First-principles data

MgZrO3 (space group R3c) by optB88-vdW (remark: doubtful) → harmonic mean of the directional hole effective masses 2.931 m_0
HgInGaS4 (space group I-4), 1 + 1 superlattice by PBEsol → E<sub>form</sub> -0.52 eV per atom